Au6SnGe3Si6P12 (R3m) by r²SCAN -> cell volume per atom 19.0 Å^3/atom
Ga3AlTeSe3 (P3m1), carriers: holes by full matrix elements in PBEsol, on HSE06's bands -> mobility of holes computed using the full matrix elements 150 cm2/V·s
TeSe5 (P1) by HSE -> theoretical energy band gap 1.62 eV
Ti2Ni2Cd (P4/mbm) by G0W0@r²SCAN -> G0W0 quasiparticle lifetime of electrons 2 eV above the Fermi level 4.0 fs, electron inelastic mean free path λ at 2 eV in the G0W0 approximation 0.6 nm, electron inelastic mean free path λ at 5 eV in the G0W0 approximation 0.6 nm, quasihole lifetime at 2 eV from one-shot GW 7.2 fs, hole λ_inel (2 eV, G₀W₀) 0.8 nm
ordered Cd0.5Zn0.5P2 (P4_1) by HSEsol -> static dielectric constant 9.6
HgGaAlSiAs4 (I-4), (121) face by r²SCAN -> surface energy γ 0.63 J m-2
YbPdSn2 (Cmcm) by r²SCAN -> bulk modulus B0 75 GPa
4H-GaP (P6_3mc), temperature: 300 by Boltzmann equation in the hybrid HSE06 -> average lattice thermal conductivity at 300 K (HSE06) 97.0 W m-1 K-1, HSE06 Boltzmann-transport lattice thermal conductivity κl along the poorest-conducting direction at 300 K 85.31 W m-1 K-1, ratio of largest to smallest principal lattice thermal conductivity at 300 K from the phonon Boltzmann equation at the HSE06 level 1.21, average phonon linewidth-to-frequency ratio at 300 K from the Boltzmann transport equation with HSE06 0.50 %, relative coherence contribution to the lattice thermal conductivity at 300 K (BTE, HSE06) 0.00 % [experiment: GaP (zincblende, F-43m): thermal conductivity = 0.8 W/(cm K) (300 K)]
Y5Ni4AuSnSb4 (I-4) by r²SCAN -> cell volume per atom 22.0 Å^3/atom
Tl2CoMnO6 (P2_1/c) by r²SCAN+U -> DOS effective mass of electrons mde 0.20 m_0, hole density-of-states effective mass 1.21 m_0, minimum interband spacing to the next-higher band over near-edge electron states 0.92 eV, m*e along the lightest axis 0.29 m_0, maximum directional electron effective mass 0.32 m_0, energy separation between the CBM and the opposite-spin conduction band edge 0.06 eV
BaTb2PdO5 (Pnma), temperature: 300 by Boltzmann equation in r²SCAN -> r2SCAN direction-averaged lattice thermal conductivity κL at 300 K 1.73 W m-1 K-1, average frequency-normalised phonon broadening at 300 K at the r2SCAN level 3.4 %, proportion of κL due to wave-like phonon tunnelling at 300 K (Boltzmann equation, r2SCAN) 26.00 %
NaPd3Ge2 (P6/mmm) by r²SCAN -> D_calc 7.57 g cm⁻³, decomposition energy ΔEd (compound minus competing phases) 53 meV/atom, cohesive energy 3.97 eV per atom, Fermi-level density of states 0.54 per eV per atom
PaMnCSb (P4/nmm), temperature: 300 by Boltzmann equation in the hybrid HSE06 -> average phonon linewidth-to-frequency ratio at 300 K from the Boltzmann transport equation with HSE06 1.09 %, relative coherence contribution to the lattice thermal conductivity at 300 K (BTE, HSE06) 1.26 %
RbCuHfS3 (Cmcm) by r²SCAN+rVV10 -> D_calc 5.35 g cm⁻³, decomposition energy ΔEd (compound minus competing phases) -111 meV/atom, cohesive energy 4.97 eV per atom
γ-SeO2, (011) face by r²SCAN+rVV10 (remark: may be polar) -> surface energy γ 0.57 J m-2
LiBO2 (I-42d) by r²SCAN -> D_calc 2.90 g cm⁻³, decomposition energy ΔEd (compound minus competing phases) -25 meV/atom, cohesive energy 5.92 eV per atom [experiment: LiBO2 (P21/c): density = 2.18 g/cm³]